Computed values

We ran HSE06 hybrid DFT on MnCu2Al (Fm-3m) (in the MnNi2Al lattice) and found that its theoretical VBM–CBM gap is 0.0 eV. In experiments on unstrained MnCu2Al (Heusler, Fm-3m), the band gap is 0 eV (metallic, no gap).
When Sr2Ca2Cd2P2BiSb (Cm) is calculated with HSE06 hybrid DFT, the theoretical VBM–CBM gap is 1.0 eV.
We ran HSE06 hybrid DFT on ScZr3 (P4/mmm) and found that its theoretical VBM–CBM gap is 0.0 eV.
We ran DFT-LDA on MgHfF6 (Fm-3m) and found that its theoretical VBM–CBM gap is 7.3 eV.
We ran rSCAN on ordered Sr0.5Ca0.5Si2 (P-3m1) and found that its theoretical VBM–CBM gap is 0.0 eV.
We ran DFT-LDA on CaVMnP2 (I-4m2) and found that its theoretical VBM–CBM gap is 0.0 eV.
When D019 WCo3 (P63/mmc) (-2% [0001] uniaxial strain) is calculated with HSE06 hybrid DFT, the theoretical VBM–CBM gap is 0.0 eV.
We ran r2SCAN meta-GGA on MgHfNi4 (F-43m) and found that its theoretical VBM–CBM gap is 0.0 eV.
We ran revTPSS on Ga2AlInAs3Sb (Cm) and found that its theoretical VBM–CBM gap is 0.4 eV.
When NbAg4 (I4/m) is calculated with r2SCAN+SOC, the theoretical VBM–CBM gap is 0.0 eV.
We ran DFT (PBEsol) on IrAl3 (P2/c) (in the AgAl3 lattice) and found that its theoretical VBM–CBM gap is 0.0 eV.
We ran vdW-DF3-opt1 on tetragonal SiS2 (I-42d) and found that its theoretical VBM–CBM gap is 3.1 eV.